formula, symmetry, functional, result
YMnAl11, C2/m, DFT (r2SCAN), average atomic basin volume of yttrium from Bader analysis 16.5 Å^3; average atomic basin volume of manganese from Bader analysis 19.5 Å^3; average atomic basin volume of aluminum from Bader analysis 16.4 Å^3
C₁₄H₁₂MnNO₃, P-1, r2SCAN+rVV10, average atomic basin volume of nitrogen from Bader analysis 10.9 Å^3; average atomic basin volume of hydrogen from Bader analysis 6.6 Å^3; average atomic basin volume of manganese from Bader analysis 9.0 Å^3; average atomic basin volume of carbon from Bader analysis 9.9 Å^3; average atomic basin volume of oxygen from Bader analysis 19.7 Å^3
Sc₂AgC, R-3m, DFT (r2SCAN), reflectivity at 450 nm 40 %; reflectivity at 550 nm 47 %; reflectivity at 633 nm 48 %; reflectivity at 650 nm 48 %
bobjonesite (VO(SO₄)·3H₂O), -, r2SCAN+U+rVV10, V 3d electron count per atom (filled states) 3.0; occupied V 3d band centre relative to the VBM -2.89 eV; H 1s electron count per atom (filled states) 0.4; occupied H 1s band centre relative to the VBM -8.22 eV; S 3p electron count per atom (filled states) 1.2; occupied S 3p band centre relative to the VBM -7.44 eV
SrCuGa, P-62m, DFT (r2SCAN), CIE L* 80; color coordinate a* 4; CIELAB yellow-blue coordinate b* 5; metric chroma C*ab 6
Co₃(PO₄)₄, P2₁/c, r2SCAN+U, E_f -1.71 eV/atom
CoCu, P3m1, DFT (r2SCAN), Co 3d electron count per atom (filled states) 7.8; centre of gravity of the occupied Co 3d states with respect to the Fermi energy -2.81 eV; Cu 3d electron count per atom (filled states) 9.8; centre of gravity of the occupied Cu 3d states with respect to the Fermi energy -3.08 eV
Na2CeMgS4, P2/m, DFT (r2SCAN), electron effective mass m* 31.00 mₑ
CoFeO(BO₃) warwickite, -, r2SCAN+U, elastic shear modulus 66.4 GPa; E-modulus 176 GPa; Poisson ratio (ν) 0.32; ρ 4.61 g cm⁻³; bulk modulus under hydrostatic loading 165 GPa; Ranganathan–Ostoja-Starzewski anisotropy index 0.51
Rh5Ir4, I4/mmm, DFT (r2SCAN), N(EF) including spin-orbit coupling 0.93 per eV per atom; atomisation energy per atom including spin-orbit effects 5.79 eV/atom
Fe₂HCl₆, P-1, r2SCAN+U+rVV10, hydrogen electric field gradient (Vzz) 1.85 ×10²¹ V/m²; ηQ(H) 0.05; absolute value of the nuclear quadrupole coupling constant of hydrogen 0.128 MHz; highest H NQR frequency 0.098 MHz
C₁₄H₃₀N₂O₁₄, P-1, r2SCAN+rVV10, C 2p electron count per atom (filled states) 2.5; occupied C 2p band centre relative to the VBM -5.33 eV; H 1s electron count per atom (filled states) 0.6; occupied H 1s band centre relative to the VBM -5.66 eV; O 2p electron count per atom (filled states) 4.8; occupied O 2p band centre relative to the VBM -3.22 eV